Si3GeSn2 (Imm2), (100) surface, 8.2 Å film, hydrogen-capped; HSE06@PBE; calculated minimum vertical band gap: 1.509 eV
(0001) alpha-quartz silica surface, thickness t = 10.9 Å; RPBE; electron affinity χ: 4.34 eV; vs measured: SiO2 (phase not stated): electron affinity = 0.9 eV